DFT results

Within PBEsol ΔSCF on r²SCAN+rVV10 geometries, a surface Zn atom (bonded to 5 O; 3.0 Å below the adsorbate-free surface's top heavy atom) beside reacted AlEt3 (split into C4H10Al (on O) and C2H5 (on Ga)) on bare a-InGaZnO4 surface (at a coverage of 0.86/nm²) (remark: its lab check passed, but had no case like this; one small patch, and a learned potential made the glass; other products may be lower) is found to have a ΔBE(Zn 2p3/2) vs. the substrate peak of 0.15 eV.